DFT results

Compound; Symmetry; Case; Method; Remark; Result
monoclinic Sr4Cu2O7; P2_1/c; -; DD-RSH-CAM with spin-orbit coupling; -; calculated DD-RSH-CAM Eg(min. direct) − Eg(fundamental) 0.13 eV
trigonal FeCo3Al2; P-3m1; (0001) facet; r2SCAN; -; surface formation energy 2.53 J m-2
rhombohedral Ag6Zn7; R-3m; (02-21) facet; r2SCAN; -; surface formation energy 1.07 J m-2
monoclinic Ag2CdSiSe3S; Pc; -; HSE06; -; calculated VBM–CBM gap 1.92 eV
orthorhombic Sc3AuN; Imma; -; the Boltzmann equation for a metal (r²SCAN, scaled by Ziman's formula, with PBEsol's spin-orbit correction); -; phonon-limited resistivity at 77 K from the Ziman formula (r2SCAN, including any spin-orbit correction) 14.80 uOhm cm
tetragonal La4Cu3O4S4; I-42m; -; phonons alone in r²SCAN, at 300 K; -; "r2SCAN electron mean free path at 300 K, including any spin-orbit correction 4.6 nm; resistivity due to electron-phonon scattering at 300 K 103.85 uOhm cm"
ScNiCu; Cmcm; -; r2SCAN; -; formation enthalpy -0.35 eV per atom
monoclinic Zr4Ta2C5; C2/m; (10-1) facet; r2SCAN; -; E_vac − EF 3.54 eV
trigonal CdSb2; P-3m1; -; r²SCAN+rVV10; -; formation enthalpy 0.05 eV per atom
rhombohedral As2Te2Se; R-3m; -; r²SCAN+rVV10; -; magnetic moment 0.00 Bohr magnetons per atom
monoclinic Al5Sb3Te3; Cm; (110) facet; r2SCAN; may be polar; surface formation energy 0.59 J m-2
monoclinic Ca2Si2As3P; C2; -; r²SCANh; without LO-TO splitting; ω_max(Γ) 488 cm^-1